First-principles data

a (1 0 1)-oriented BiScO₄ surface (#13) was studied in DFT (r2SCAN), where its E_surf equals 1.1 J/m^2.
The (1 1 1) surface plane of K₂(SH)(SeH) (#6) was studied in r2SCAN+rVV10, where its E_surf equals 0.2 J/m^2.
a (101̄7)-oriented NaSbSe₂ surface (#166) was studied in r2SCAN+rVV10, where its E_surf equals 0.4 J/m^2.
Within DFT (r2SCAN), a (0 0 1)-oriented Cu₄ZnAl surface (#38) is found to have an E_surf of 1.3 J/m^2.